{"compound": "orthorhombic Nb2HfB4", "space_group": "Immm", "method": "r2SCAN", "surface energy of the easiest face's energetically favored termination at the upper limit of the B chemical potential [J m⁻²]": 3.38}
{"compound": "Ta8B11", "space_group": "Imm2", "method": "r2SCAN", "surface energy of the easiest face's energetically favored termination at the upper limit of the B chemical potential [J m⁻²]": 3.23}
{"compound": "W4B3", "space_group": "C2/m", "method": "r2SCAN", "surface energy of the easiest face's energetically favored termination at the upper limit of the B chemical potential [J m⁻²]": 2.88, "work function Φ for the most stable facet and termination at the B-rich limit [eV]": 4.66}
{"compound": "WB4", "space_group": "P63/mmc", "method": "r2SCAN", "surface energy of the easiest face's energetically favored termination at the upper limit of the B chemical potential [J m⁻²]": 2.91, "work function Φ for the most stable facet and termination at the B-rich limit [eV]": 5.25}
{"compound": "NiRh3B3", "space_group": "Pnma", "system": "rich: B", "method": "r2SCAN", "surface energy of the easiest face's energetically favored termination at the upper limit of the B chemical potential [J m⁻²]": 2.06, "work function Φ for the most stable facet and termination at the B-rich limit [eV]": 4.97}